r²SCAN+rVV10 predicts that an N atom (in C6H20HfN3O3Zr; bonded to 2 C and Hf; accepting an H bond from O; one of 3 alike) of the adsorbed product of the step Zr-O-H* + Hf(NMe2)4 → Zr-O-Hf(NMe2)3* + HNMe2 (earlier: ZrCl4 binds at O-H and loses Cl as HCl, then H2O replaces the grafted group's Cl with OH, releasing HCl (three times)) on OH-terminated α-cristobalite SiO2(101) bearing 4.9 single Si–OH groups per square nanometer (adsorption density 0.61 nm⁻²) (remark: the product may have lower forms) has a N–C bond length of 1.46 Å, a N–Hf bond length of 2.14 Å, a H···acceptor distance of the hydrogen bond accepted from O of 1.59 Å and a perpendicular height above the outermost heavy atom of the adsorbate-free substrate of 1.8 Å. r²SCAN+rVV10 gives an N atom (bonded to 2 C and Zr) of intact adsorbed Zr(NMe2)4 on bare amorphous InGaZnO4 (coverage 0.86 per nm²) (remark: one small patch, and a learned potential made the glass; partly dissociated, with a bond stretched by over 18%) a N–C bond length of 1.45 Å, a N–Zr bond length of 2.06 Å and a perpendicular height above the outermost heavy atom of the adsorbate-free substrate of 2.5 Å.